Calculated properties

We ran PBE0-D3(BJ)//ωB97X-D3(BJ) on the gas-phase dissociative electron attachment e⁻ + Mo(iPr)Cl5 → MoCl5 + iPr⁻ (remark: not checked against measurements) and found that its thermochemical threshold energy at 0 K is 0.83 eV.